Relaxed structures from a DFT study of Rh(hfac)(CO)2 adsorbed on Rh(111) precovered with 5.7 CO per nm²

They can include metastable forms and reference structures, such as a clean host or a free molecule. Learned potentials proposed many of the starting structures, and made any amorphous part.

A slab (C16F6HO13Rh101), relaxed in rev-vdW-DF2 with the first 50 atoms held:
137
Lattice="13.4753 0 0 -6.7377 11.67 0 0 0 27.5" pbc="T T F"
Rh 0 1.556 6
Rh 2.695 1.556 6
Rh 5.39 1.556 6
Rh 8.085 1.556 6
Rh 10.78 1.556 6
Rh -1.347 3.89 6
Rh 1.348 3.89 6
Rh 4.043 3.89 6
Rh 6.738 3.89 6
Rh 9.433 3.89 6
Rh -2.695 6.224 6
Rh 0 6.224 6
Rh 2.695 6.224 6
Rh 5.39 6.224 6
Rh 8.085 6.224 6
Rh -4.043 8.558 6
Rh -1.347 8.558 6
Rh 1.348 8.558 6
Rh 4.043 8.558 6
Rh 6.738 8.558 6
Rh -5.39 10.892 6
Rh -2.695 10.892 6
Rh 0 10.892 6
Rh 2.695 10.892 6
Rh 5.39 10.892 6
Rh 1.348 0.778 8.2
Rh 4.043 0.778 8.2
Rh 6.738 0.778 8.2
Rh 9.433 0.778 8.2
Rh 12.128 0.778 8.2
Rh 0 3.112 8.2
Rh 2.695 3.112 8.2
Rh 5.39 3.112 8.2
Rh 8.085 3.112 8.2
Rh 10.78 3.112 8.2
Rh -1.347 5.446 8.2
Rh 1.348 5.446 8.2
Rh 4.043 5.446 8.2
Rh 6.738 5.446 8.2
Rh 9.433 5.446 8.2
Rh -2.695 7.78 8.2
Rh 0 7.78 8.2
Rh 2.695 7.78 8.2
Rh 5.39 7.78 8.2
Rh 8.085 7.78 8.2
Rh -4.043 10.114 8.2
Rh -1.347 10.114 8.2
Rh 1.348 10.114 8.2
Rh 4.043 10.114 8.2
Rh 6.738 10.114 8.2
Rh 5.376 0.008 10.326
Rh 8.091 0.002 10.345
Rh 0.002 9.321 10.322
Rh 5.388 9.334 10.349
Rh 4.042 11.66 10.35
Rh 13.472 0 10.366
Rh 1.35 2.333 10.38
Rh 4.047 2.318 10.398
Rh 6.743 2.333 10.384
Rh 9.431 2.338 10.352
Rh 12.127 2.33 10.36
Rh 0.011 4.669 10.363
Rh 2.689 4.662 10.377
Rh 5.388 4.664 10.367
Rh 8.078 4.67 10.361
Rh 10.778 4.665 10.36
Rh -1.349 7.029 10.394
Rh 1.344 7.019 10.394
Rh 4.043 7.002 10.366
Rh 6.743 7.003 10.375
Rh 9.421 7.007 10.367
Rh -5.391 9.339 10.374
Rh -2.706 9.338 10.374
Rh 2.691 9.344 10.391
Rh -4.026 11.656 10.419
Rh -0.018 10.875 12.341
Rh 10.748 1.542 12.547
Rh 6.755 3.856 12.505
Rh 9.399 3.86 12.528
Rh 4.061 8.581 12.509
Rh 5.321 10.859 12.503
Rh 8.055 1.544 12.636
Rh 2.681 1.561 12.588
Rh -1.372 3.89 12.585
Rh 4.042 3.901 12.643
Rh -2.723 6.202 12.58
Rh -0.044 6.195 12.569
Rh 2.71 6.222 12.637
Rh -4.06 8.57 12.583
Rh 6.693 8.563 12.601
Rh -0.032 1.533 12.692
Rh 5.399 1.545 12.686
Rh 1.305 3.881 12.671
Rh 5.389 6.212 12.705
Rh 8.07 6.182 12.734
Rh -1.382 8.514 12.705
Rh 1.339 8.569 12.695
Rh -5.433 10.902 12.708
Rh -2.703 10.897 12.744
Rh 2.673 10.89 12.684
C 4.006 2.398 14.031
C 11.942 2.366 13.99
C 1.357 6.91 14.007
C 8.067 9.277 14.013
C 3.986 5.462 14.117
C 9.526 5.826 14.132
C 0.72 0.455 14.22
C 6.709 6.441 14.217
C 1.183 3.814 14.52
Rh -0.828 10.329 14.61
C 8.868 0.315 14.685
C 7.669 1.151 14.73
C -1.45 8.411 14.7
C -2.742 10.928 14.743
O 6.413 0.688 14.808
O 1.182 9.692 14.816
C 2.218 10.541 14.769
H 9.768 0.833 15.027
O 3.939 2.334 15.208
O 11.832 2.403 15.17
O 1.216 6.857 15.178
O 8.079 9.129 15.186
O 3.951 5.429 15.292
O 9.62 5.702 15.293
F 3.724 8.735 15.281
O 0.693 0.475 15.388
F 6.873 3.333 15.352
O 6.69 6.532 15.382
F 9.025 2.973 15.533
F 4.512 10.767 15.485
C 7.809 2.393 15.636
O -1.704 7.702 15.594
C 3.394 10.01 15.615
O 1.118 3.766 15.664
O -3.39 11.154 15.687
F 7.636 2.027 16.922
F 3.046 10.009 16.914

A slab (C16F6HO13Rh101), relaxed in rev-vdW-DF2 with the first 50 atoms held:
137
Lattice="13.4753 0 0 -6.7377 11.67 0 0 0 27.5" pbc="T T F"
Rh 0 1.556 6
Rh 2.695 1.556 6
Rh 5.39 1.556 6
Rh 8.085 1.556 6
Rh 10.78 1.556 6
Rh -1.347 3.89 6
Rh 1.348 3.89 6
Rh 4.043 3.89 6
Rh 6.738 3.89 6
Rh 9.433 3.89 6
Rh -2.695 6.224 6
Rh 0 6.224 6
Rh 2.695 6.224 6
Rh 5.39 6.224 6
Rh 8.085 6.224 6
Rh -4.043 8.558 6
Rh -1.347 8.558 6
Rh 1.348 8.558 6
Rh 4.043 8.558 6
Rh 6.738 8.558 6
Rh -5.39 10.892 6
Rh -2.695 10.892 6
Rh 0 10.892 6
Rh 2.695 10.892 6
Rh 5.39 10.892 6
Rh 1.348 0.778 8.2
Rh 4.043 0.778 8.2
Rh 6.738 0.778 8.2
Rh 9.433 0.778 8.2
Rh 12.128 0.778 8.2
Rh 0 3.112 8.2
Rh 2.695 3.112 8.2
Rh 5.39 3.112 8.2
Rh 8.085 3.112 8.2
Rh 10.78 3.112 8.2
Rh -1.347 5.446 8.2
Rh 1.348 5.446 8.2
Rh 4.043 5.446 8.2
Rh 6.738 5.446 8.2
Rh 9.433 5.446 8.2
Rh -2.695 7.78 8.2
Rh 0 7.78 8.2
Rh 2.695 7.78 8.2
Rh 5.39 7.78 8.2
Rh 8.085 7.78 8.2
Rh -4.043 10.114 8.2
Rh -1.347 10.114 8.2
Rh 1.348 10.114 8.2
Rh 4.043 10.114 8.2
Rh 6.738 10.114 8.2
Rh 5.377 0.007 10.323
Rh 8.091 0.003 10.343
Rh 9.43 2.341 10.347
Rh 0 9.322 10.326
Rh 5.389 9.337 10.346
Rh -0.002 0.002 10.37
Rh 1.345 2.334 10.38
Rh 4.049 2.324 10.39
Rh 6.746 2.337 10.386
Rh 12.125 2.325 10.357
Rh -2.691 4.669 10.365
Rh 0.005 4.667 10.376
Rh 2.678 4.663 10.362
Rh 5.388 4.67 10.364
Rh 8.084 4.672 10.357
Rh -1.356 7.025 10.408
Rh 1.343 7.02 10.401
Rh 4.038 7.003 10.36
Rh 6.743 6.991 10.402
Rh 9.423 7.009 10.368
Rh -2.707 9.336 10.379
Rh 2.688 9.346 10.395
Rh 8.083 9.335 10.373
Rh -4.028 11.654 10.415
Rh 4.042 11.664 10.352
Rh -0.014 10.888 12.343
Rh 10.757 1.551 12.539
Rh 6.749 3.891 12.506
Rh 9.382 3.859 12.504
Rh 4.061 8.567 12.509
Rh 5.322 10.856 12.504
Rh 8.061 1.546 12.647
Rh 2.685 1.56 12.593
Rh -1.376 3.871 12.632
Rh 4.039 3.918 12.573
Rh -2.703 6.21 12.601
Rh -0.033 6.209 12.645
Rh 2.69 6.224 12.58
Rh -4.052 8.551 12.584
Rh 6.697 8.556 12.58
Rh -0.025 1.534 12.69
Rh 5.409 1.557 12.667
Rh 1.356 3.883 12.669
Rh 5.368 6.218 12.691
Rh 8.097 6.191 12.679
Rh -1.379 8.557 12.739
Rh 1.335 8.575 12.701
Rh -5.427 10.898 12.707
Rh -2.704 10.914 12.744
Rh 2.677 10.887 12.673
C 11.972 2.323 14.026
C 4.042 2.424 13.976
C 1.365 6.908 14.019
C 8.04 9.264 14
C -1.461 5.34 14.069
C 0.746 0.455 14.215
C 1.319 3.808 14.522
C 5.144 6.115 14.524
C 8.407 6.092 14.502
Rh -0.816 10.405 14.617
C 8.887 0.362 14.676
C -1.571 8.54 14.728
C -2.737 11.015 14.736
C 7.692 1.195 14.761
O 1.182 9.745 14.831
C 2.225 10.585 14.764
O 6.443 0.737 14.883
H 9.798 0.873 14.999
O 11.842 2.262 15.2
O 4.001 2.473 15.158
O -1.504 5.335 15.245
O 1.426 6.87 15.2
O 8.027 9.109 15.175
F 3.718 8.78 15.313
O 0.721 0.477 15.383
F 9.059 3.067 15.448
F 6.891 3.368 15.388
F 4.524 10.807 15.473
C 7.863 2.456 15.635
O 8.574 6.048 15.639
O -1.996 7.953 15.646
C 3.399 10.063 15.619
O 1.274 3.757 15.666
O 5.029 6.045 15.668
O -3.378 11.257 15.681
F 7.779 2.116 16.936
F 3.054 10.093 16.92

A slab (C16F6HO13Rh101), relaxed in rev-vdW-DF2 with the first 50 atoms held:
137
Lattice="13.4753 0 0 -6.7377 11.67 0 0 0 27.5" pbc="T T F"
Rh 0 1.556 6
Rh 2.695 1.556 6
Rh 5.39 1.556 6
Rh 8.085 1.556 6
Rh 10.78 1.556 6
Rh -1.347 3.89 6
Rh 1.348 3.89 6
Rh 4.043 3.89 6
Rh 6.738 3.89 6
Rh 9.433 3.89 6
Rh -2.695 6.224 6
Rh 0 6.224 6
Rh 2.695 6.224 6
Rh 5.39 6.224 6
Rh 8.085 6.224 6
Rh -4.043 8.558 6
Rh -1.347 8.558 6
Rh 1.348 8.558 6
Rh 4.043 8.558 6
Rh 6.738 8.558 6
Rh -5.39 10.892 6
Rh -2.695 10.892 6
Rh 0 10.892 6
Rh 2.695 10.892 6
Rh 5.39 10.892 6
Rh 1.348 0.778 8.2
Rh 4.043 0.778 8.2
Rh 6.738 0.778 8.2
Rh 9.433 0.778 8.2
Rh 12.128 0.778 8.2
Rh 0 3.112 8.2
Rh 2.695 3.112 8.2
Rh 5.39 3.112 8.2
Rh 8.085 3.112 8.2
Rh 10.78 3.112 8.2
Rh -1.347 5.446 8.2
Rh 1.348 5.446 8.2
Rh 4.043 5.446 8.2
Rh 6.738 5.446 8.2
Rh 9.433 5.446 8.2
Rh -2.695 7.78 8.2
Rh 0 7.78 8.2
Rh 2.695 7.78 8.2
Rh 5.39 7.78 8.2
Rh 8.085 7.78 8.2
Rh -4.043 10.114 8.2
Rh -1.347 10.114 8.2
Rh 1.348 10.114 8.2
Rh 4.043 10.114 8.2
Rh 6.738 10.114 8.2
Rh 5.378 0.006 10.319
Rh 8.094 0.004 10.344
Rh -0.002 9.318 10.332
Rh 4.044 11.664 10.348
Rh 1.336 2.327 10.371
Rh 4.035 2.325 10.356
Rh 6.756 2.326 10.383
Rh 9.427 2.341 10.356
Rh 12.124 2.329 10.361
Rh -2.693 4.669 10.375
Rh 0.007 4.667 10.382
Rh 2.683 4.67 10.371
Rh 5.386 4.666 10.361
Rh 8.086 4.677 10.361
Rh -4.045 7.005 10.378
Rh -1.357 7.027 10.429
Rh 1.336 7.012 10.388
Rh 4.035 7.008 10.363
Rh 6.744 7.009 10.374
Rh -5.386 9.332 10.376
Rh -2.703 9.339 10.376
Rh 2.688 9.341 10.387
Rh 5.391 9.329 10.358
Rh -4.042 11.657 10.408
Rh 6.728 11.667 10.366
Rh -0.011 10.898 12.351
Rh 10.748 1.548 12.544
Rh 2.704 1.576 12.516
Rh 5.38 1.584 12.52
Rh 6.736 3.845 12.515
Rh 9.365 3.849 12.514
Rh 4.043 8.59 12.51
Rh 5.323 10.854 12.51
Rh -1.371 3.874 12.632
Rh 4.048 3.887 12.584
Rh -0.032 6.206 12.641
Rh 5.37 6.209 12.638
Rh -4.031 8.583 12.577
Rh 1.334 8.559 12.647
Rh 2.663 10.871 12.638
Rh -0.034 1.531 12.699
Rh 8.062 1.523 12.724
Rh 1.362 3.846 12.681
Rh -2.725 6.201 12.714
Rh 2.698 6.224 12.651
Rh 8.07 6.19 12.699
Rh 6.705 8.553 12.684
Rh -5.428 10.905 12.702
Rh -2.701 10.964 12.726
Rh -1.368 8.595 12.773
C 11.952 2.354 14.028
C -5.288 9.35 14.04
C -1.261 5.355 14.108
C 4.057 5.399 14.062
C 1.378 6.937 14.056
C 6.6 6.894 14.098
C 0.619 0.389 14.22
C 9.4 6.118 14.22
C 1.457 3.61 14.518
Rh -0.837 10.528 14.629
C 8.804 0.543 14.696
C -2.72 11.275 14.689
C -1.506 8.61 14.756
C 2.173 10.75 14.762
C 7.59 1.31 14.888
O 1.14 9.919 14.905
O 6.375 0.828 15.05
H 9.717 1.064 14.996
O 11.812 2.299 15.202
O 4.051 5.282 15.234
O 1.348 6.984 15.233
O -5.178 9.238 15.211
F 6.79 3.531 15.333
O -1.224 5.304 15.281
O 6.56 6.943 15.272
F 3.655 8.945 15.334
O 0.564 0.375 15.386
O 9.39 6.086 15.387
F 4.5 10.963 15.397
F 8.954 3.214 15.466
O 3.409 0.071 15.572
C 3.367 10.242 15.603
C 7.749 2.631 15.671
O 1.501 3.47 15.656
O -1.819 8.017 15.712
F 3.065 10.329 16.912
F 7.631 2.386 16.987

A slab (C16F6HO13Rh101), relaxed in rev-vdW-DF2 with the first 50 atoms held:
137
Lattice="13.4753 0 0 -6.7377 11.67 0 0 0 27.5" pbc="T T F"
Rh 0 1.556 6
Rh 2.695 1.556 6
Rh 5.39 1.556 6
Rh 8.085 1.556 6
Rh 10.78 1.556 6
Rh -1.347 3.89 6
Rh 1.348 3.89 6
Rh 4.043 3.89 6
Rh 6.738 3.89 6
Rh 9.433 3.89 6
Rh -2.695 6.224 6
Rh 0 6.224 6
Rh 2.695 6.224 6
Rh 5.39 6.224 6
Rh 8.085 6.224 6
Rh -4.043 8.558 6
Rh -1.347 8.558 6
Rh 1.348 8.558 6
Rh 4.043 8.558 6
Rh 6.738 8.558 6
Rh -5.39 10.892 6
Rh -2.695 10.892 6
Rh 0 10.892 6
Rh 2.695 10.892 6
Rh 5.39 10.892 6
Rh 1.348 0.778 8.2
Rh 4.043 0.778 8.2
Rh 6.738 0.778 8.2
Rh 9.433 0.778 8.2
Rh 12.128 0.778 8.2
Rh 0 3.112 8.2
Rh 2.695 3.112 8.2
Rh 5.39 3.112 8.2
Rh 8.085 3.112 8.2
Rh 10.78 3.112 8.2
Rh -1.347 5.446 8.2
Rh 1.348 5.446 8.2
Rh 4.043 5.446 8.2
Rh 6.738 5.446 8.2
Rh 9.433 5.446 8.2
Rh -2.695 7.78 8.2
Rh 0 7.78 8.2
Rh 2.695 7.78 8.2
Rh 5.39 7.78 8.2
Rh 8.085 7.78 8.2
Rh -4.043 10.114 8.2
Rh -1.347 10.114 8.2
Rh 1.348 10.114 8.2
Rh 4.043 10.114 8.2
Rh 6.738 10.114 8.2
Rh 0.001 0.004 10.343
Rh 4.051 6.995 10.347
Rh 8.081 0 10.355
Rh 10.776 0.003 10.375
Rh 1.337 2.329 10.36
Rh 4.034 2.326 10.375
Rh 6.735 2.328 10.382
Rh 9.443 2.337 10.368
Rh 12.116 2.337 10.364
Rh -0.001 4.678 10.363
Rh 2.705 4.666 10.364
Rh 5.405 4.668 10.376
Rh 8.068 4.667 10.415
Rh 10.774 4.673 10.359
Rh -4.042 7.003 10.377
Rh -1.352 7.003 10.361
Rh 1.351 7.003 10.361
Rh 6.745 7.013 10.399
Rh -5.382 9.333 10.362
Rh -2.693 9.347 10.386
Rh 0.011 9.325 10.364
Rh 2.686 9.33 10.382
Rh 5.39 9.336 10.375
Rh -4.036 11.667 10.371
Rh -1.344 11.667 10.354
Rh 5.372 1.534 12.501
Rh -0.007 1.559 12.504
Rh 4.023 3.907 12.524
Rh 2.736 6.238 12.514
Rh 5.375 6.237 12.524
Rh -4.037 8.617 12.537
Rh -5.404 10.904 12.503
Rh 2.63 1.565 12.615
Rh 8.098 1.552 12.562
Rh -1.335 3.88 12.586
Rh 1.363 3.889 12.603
Rh 9.437 3.896 12.573
Rh 0.039 6.22 12.601
Rh 4.043 8.545 12.59
Rh -1.358 8.578 12.6
Rh -0.018 10.87 12.571
Rh 2.701 10.884 12.628
Rh 5.389 10.904 12.593
Rh 10.806 1.573 12.688
Rh -2.684 6.249 12.666
Rh 8.066 6.243 12.706
Rh 1.334 8.53 12.685
Rh 6.762 8.582 12.702
Rh -2.69 10.961 12.699
Rh 6.743 3.863 12.796
C 8.053 0.011 13.973
C -2.655 4.65 13.994
C 4.031 10.067 14.01
C 0.797 5.09 14.09
C -2.165 7.544 14.135
O 5.144 1.254 14.543
C 10.785 1.542 14.535
C 8.153 6.312 14.542
C 1.22 8.411 14.527
C 6.929 9.031 14.485
C 4.109 0.322 14.595
C 7.115 3.434 14.629
C 2.729 0.916 14.674
H 1.967 0.135 14.816
Rh 5.01 3.326 14.9
O 7.994 0.061 15.154
O 10.825 4.544 15.173
O 4.082 10.026 15.193
O 0.827 5.138 15.266
C 4.92 5.109 15.345
O -2.168 7.581 15.307
F 0.097 1.993 15.501
O 7.833 3.235 15.534
C 2.487 2.006 15.592
O 7.046 9.293 15.603
O 10.744 1.503 15.682
O 4.835 6.186 15.745
O 8.207 6.351 15.692
O 1.164 8.344 15.672
F -1.199 10.361 15.651
C -2.365 11.016 15.759
O 3.257 2.933 15.935
F -3.365 10.109 15.86
C 1.143 1.954 16.371
F 4.404 0.043 16.93
F 1.069 0.782 17.04
F 1.02 2.953 17.235

A slab (C16F6HO13Rh101), relaxed in rev-vdW-DF2 with the first 50 atoms held:
137
Lattice="13.4753 0 0 -6.7377 11.67 0 0 0 27.5" pbc="T T F"
Rh 0 1.556 6
Rh 2.695 1.556 6
Rh 5.39 1.556 6
Rh 8.085 1.556 6
Rh 10.78 1.556 6
Rh -1.347 3.89 6
Rh 1.348 3.89 6
Rh 4.043 3.89 6
Rh 6.738 3.89 6
Rh 9.433 3.89 6
Rh -2.695 6.224 6
Rh 0 6.224 6
Rh 2.695 6.224 6
Rh 5.39 6.224 6
Rh 8.085 6.224 6
Rh -4.043 8.558 6
Rh -1.347 8.558 6
Rh 1.348 8.558 6
Rh 4.043 8.558 6
Rh 6.738 8.558 6
Rh -5.39 10.892 6
Rh -2.695 10.892 6
Rh 0 10.892 6
Rh 2.695 10.892 6
Rh 5.39 10.892 6
Rh 1.348 0.778 8.2
Rh 4.043 0.778 8.2
Rh 6.738 0.778 8.2
Rh 9.433 0.778 8.2
Rh 12.128 0.778 8.2
Rh 0 3.112 8.2
Rh 2.695 3.112 8.2
Rh 5.39 3.112 8.2
Rh 8.085 3.112 8.2
Rh 10.78 3.112 8.2
Rh -1.347 5.446 8.2
Rh 1.348 5.446 8.2
Rh 4.043 5.446 8.2
Rh 6.738 5.446 8.2
Rh 9.433 5.446 8.2
Rh -2.695 7.78 8.2
Rh 0 7.78 8.2
Rh 2.695 7.78 8.2
Rh 5.39 7.78 8.2
Rh 8.085 7.78 8.2
Rh -4.043 10.114 8.2
Rh -1.347 10.114 8.2
Rh 1.348 10.114 8.2
Rh 4.043 10.114 8.2
Rh 6.738 10.114 8.2
Rh 5.391 0 10.356
Rh 8.084 0.003 10.352
Rh 10.783 0.005 10.362
Rh 13.473 0 10.368
Rh -1.348 2.336 10.351
Rh 1.344 2.336 10.366
Rh 4.042 2.341 10.352
Rh 6.74 2.341 10.366
Rh 9.434 2.337 10.356
Rh -2.696 4.668 10.364
Rh -0.002 4.667 10.351
Rh 2.695 4.67 10.369
Rh 5.386 4.675 10.369
Rh 8.084 4.672 10.353
Rh -1.349 7 10.355
Rh 1.345 6.997 10.364
Rh 4.045 7.008 10.366
Rh 6.741 7 10.368
Rh 9.428 7.001 10.352
Rh -2.699 9.331 10.366
Rh -0.002 9.335 10.354
Rh 2.704 9.329 10.354
Rh 5.385 9.331 10.366
Rh 8.077 9.336 10.367
Rh -4.049 11.668 10.35
Rh 4.011 8.574 12.502
Rh 0.019 10.879 12.507
Rh 2.725 1.539 12.575
Rh 5.361 1.542 12.586
Rh 8.088 1.548 12.593
Rh -0.01 1.579 12.595
Rh 10.777 1.552 12.584
Rh -1.345 3.888 12.599
Rh 1.323 3.888 12.592
Rh 4.041 3.91 12.58
Rh 6.755 3.885 12.588
Rh 9.419 3.89 12.585
Rh -2.702 6.237 12.582
Rh -0.001 6.226 12.582
Rh 8.073 6.232 12.585
Rh -4.03 8.546 12.586
Rh -1.34 8.559 12.595
Rh 1.341 8.584 12.598
Rh -5.407 10.886 12.576
Rh -2.698 10.926 12.585
Rh 2.661 10.878 12.584
Rh 2.699 6.225 12.672
Rh 5.376 6.234 12.676
Rh 6.721 8.569 12.674
Rh 5.388 10.887 12.677
C 10.739 0.006 13.999
C 1.36 2.331 13.957
C 6.748 2.333 13.965
C 10.772 4.675 13.963
C 1.323 7.01 14.012
C -2.693 9.33 13.961
C 4.04 5.398 14.083
C 6.767 6.998 14.055
C 6.778 10.149 14.067
O 1.427 2.298 15.14
O 6.72 2.327 15.148
O 10.757 4.695 15.146
O -2.711 9.363 15.145
O 10.59 0.048 15.172
O 6.883 6.937 15.23
O 1.216 7.058 15.188
O 6.908 10.224 15.243
O 4.034 5.284 15.257
F -1.245 2.283 16.428
O 2.431 9.348 16.984
C 3.542 9.356 17.268
C -0.782 2.014 17.673
Rh 5.345 9.4 17.7
O 5.314 11.434 17.674
C 13.067 0.521 17.785
C 5.339 7.545 17.839
F 0.265 2.829 17.914
F -3.126 11.127 17.895
C 0.923 0.158 17.984
H 1.679 0.937 18.026
O 5.336 6.408 17.973
F -3.564 8.999 18.117
O 7.335 9.451 18.15
C -5.422 10.498 18.165
C -3.938 10.227 18.495
F 11.717 2.316 18.552
F -3.75 10.334 19.836

A slab (C16F6HO13Rh101), relaxed in rev-vdW-DF2 with the first 50 atoms held:
137
Lattice="13.4753 0 0 -6.7377 11.67 0 0 0 30" pbc="T T F"
Rh 0 1.556 6
Rh 2.695 1.556 6
Rh 5.39 1.556 6
Rh 8.085 1.556 6
Rh 10.78 1.556 6
Rh -1.347 3.89 6
Rh 1.348 3.89 6
Rh 4.043 3.89 6
Rh 6.738 3.89 6
Rh 9.433 3.89 6
Rh -2.695 6.224 6
Rh 0 6.224 6
Rh 2.695 6.224 6
Rh 5.39 6.224 6
Rh 8.085 6.224 6
Rh -4.043 8.558 6
Rh -1.347 8.558 6
Rh 1.348 8.558 6
Rh 4.043 8.558 6
Rh 6.738 8.558 6
Rh -5.39 10.892 6
Rh -2.695 10.892 6
Rh 0 10.892 6
Rh 2.695 10.892 6
Rh 5.39 10.892 6
Rh 1.348 0.778 8.2
Rh 4.043 0.778 8.2
Rh 6.738 0.778 8.2
Rh 9.433 0.778 8.2
Rh 12.128 0.778 8.2
Rh 0 3.112 8.2
Rh 2.695 3.112 8.2
Rh 5.39 3.112 8.2
Rh 8.085 3.112 8.2
Rh 10.78 3.112 8.2
Rh -1.347 5.446 8.2
Rh 1.348 5.446 8.2
Rh 4.043 5.446 8.2
Rh 6.738 5.446 8.2
Rh 9.433 5.446 8.2
Rh -2.695 7.78 8.2
Rh 0 7.78 8.2
Rh 2.695 7.78 8.2
Rh 5.39 7.78 8.2
Rh 8.085 7.78 8.2
Rh -4.043 10.114 8.2
Rh -1.347 10.114 8.2
Rh 1.348 10.114 8.2
Rh 4.043 10.114 8.2
Rh 6.738 10.114 8.2
Rh 10.78 0.001 10.348
Rh 9.43 7.001 10.349
Rh -2.704 9.333 10.347
Rh 2.693 9.335 10.347
Rh 5.396 9.335 10.349
Rh -6.733 11.668 10.346
Rh 2.695 0.004 10.366
Rh 5.383 0.009 10.365
Rh 8.079 0.002 10.353
Rh -1.35 2.341 10.366
Rh 1.351 2.334 10.366
Rh 4.046 2.342 10.389
Rh 6.735 2.336 10.37
Rh 9.424 2.342 10.371
Rh -2.695 4.668 10.368
Rh 0.004 4.662 10.354
Rh 2.708 4.657 10.382
Rh 5.391 4.667 10.375
Rh 8.075 4.667 10.367
Rh -1.352 6.998 10.364
Rh 1.351 7.001 10.356
Rh 4.048 6.997 10.362
Rh 6.737 7 10.355
Rh -5.388 9.337 10.364
Rh -0.003 9.337 10.351
Rh 1.352 8.585 12.5
Rh 0.021 10.84 12.523
Rh 2.7 10.896 12.524
Rh 5.365 10.918 12.514
Rh -0.004 1.526 12.588
Rh 8.073 1.51 12.601
Rh 10.761 1.54 12.594
Rh -1.361 3.885 12.583
Rh 1.33 3.912 12.588
Rh 6.736 3.909 12.611
Rh 0.021 6.216 12.589
Rh 2.657 6.238 12.598
Rh 8.092 6.234 12.581
Rh -2.697 6.26 12.59
Rh 5.395 6.256 12.593
Rh -4.038 8.556 12.587
Rh -1.344 8.6 12.586
Rh 4.039 8.613 12.588
Rh 6.727 8.557 12.584
Rh -5.423 10.886 12.586
Rh -2.677 10.882 12.584
Rh 2.699 1.54 12.662
Rh 5.397 1.533 12.712
Rh 4.055 3.922 12.671
Rh 9.444 3.894 12.664
C 1.285 2.294 14.002
C 10.811 3.091 14.032
C 8.096 4.723 14.015
C -1.356 7.026 13.953
C 4.053 7.091 13.955
C 8.078 9.339 13.964
C 3.965 0.671 14.083
C 6.812 1.661 14.156
C 4.207 3.914 14.518
O -1.34 7.043 15.14
O 4.04 7.075 15.142
O 8.082 9.33 15.148
O 1.202 2.374 15.178
O 10.906 3.037 15.207
O 8.002 4.783 15.192
O 3.951 0.548 15.256
O 6.883 1.729 15.324
O 4.308 3.898 15.662
F 2.727 10.351 15.69
F 1.289 5.414 15.779
F 0.542 10.225 15.783
H 1.061 7.798 16.01
C 1.661 10.331 16.549
C 1.447 7.876 17.024
C 1.181 5.366 17.137
F 1.627 11.497 17.19
F -0.106 5.084 17.433
C 1.794 9.134 17.515
F 1.95 4.364 17.577
C 1.591 6.71 17.778
O 2.255 9.441 18.658
O 1.997 6.593 18.976
Rh 2.606 8.125 20.182
C 3.158 9.5 21.285
C 2.93 6.943 21.565
O 3.505 10.356 21.967
O 3.135 6.205 22.42
